Computed values

amorphous SiO2 with a surface OH density of 4.1 nm⁻², band of the antisymmetric Mo-O stretch of O bonded to Mo and Si (mixed with the Si-O stretch of OH bonded to Si; one mode per cell) at the reacting site after the step O-H* + O-MoCl4* → (O)2MoCl3* + HCl (earlier: MoCl5 binds at O-H and loses Cl as HCl), 1.5 nm² cell by DFT (PBEsol) (remark: not checked against measurements; one small patch, and a learned potential made the glass; the product may have lower forms) → infrared intensity per cell for polarization perpendicular to the surface 0.5 km/mol
Si(001)-(2×1) surface terminated with hydrogen except at the reaction site, band of the scissor of GeH2 bonded to two Si (one mode per cell) at the reacting site before the step Cl* + H* → HCl(g) (with one atom from each of two neighbouring top atoms that aren't dimerised (SiH-Cl and GeH-H); each site atom also has an outer H), 2.4 nm² cell by r2SCAN+rVV10 (remark: not checked against measurements; this method's intensities are noisy on Si and Ge, and weak ones by twofold or more) → infrared intensity per cell for polarization perpendicular to the surface 14 km/mol